- NaBaAlWO₆ (space group P1): r2SCAN meta-GGA formation energy per atom -2.79 eV per atom
- Cu₃B₇O₁₃ (space group F4̄3c): r2SCAN+U (remark: the magnetic order is undecided) site magnetic moment (max.) 0.51 Bohr magnetons, μ_0M_s 0.11 T, abs((N_↑ − N_↓)/(N_↑ + N_↓)) at EF 100 %, energy by which FM order is favored over the best competing order 0.0 meV per magnetic atom
- Ni₂Pd₄Ag (space group I4/mmm), (107) surface: r2SCAN meta-GGA work function 4.74 eV
- PrZn₃WN₅ (space group P2₁): r2SCAN meta-GGA formation energy per atom -0.61 eV per atom
- NaTiHg (space group Pbcm): r2SCAN meta-GGA formation energy per atom -0.14 eV per atom
- Nb₄Rh₃B₆ (space group Cc): r2SCAN meta-GGA ρ 8.55 g/cm3, E_coh 6.74 eV per atom, Fermi-level density of states 0.541 per eV per atom
- ScPdB (space group Pmmm): r2SCAN meta-GGA ρ 6.70 g/cm3, E_coh 5.59 eV per atom, Fermi-level density of states 0.30 per eV per atom
- Cd₃Sn (space group Pm3̄m): r2SCAN meta-GGA ρ 8.09 g/cm3, energy relative to competing phases 95 meV per atom, E_coh 1.52 eV per atom, Fermi-level density of states 0.43 per eV per atom
- ZrFe₅Ge (space group Pmn2₁): r2SCAN meta-GGA formation energy per atom -0.08 eV per atom
- ThCr₂Si₂C (space group P4/mmm), (001) surface: r2SCAN meta-GGA work function 2.88 eV
- V₂WO₇ (space group Cm): r2SCAN+U+rVV10 volume per atom 12.3 A^3/atom
- AlV(BO₃)₂ (space group R3̄): r2SCAN+U ρ 3.84 g/cm3, energy relative to competing phases 0 meV per atom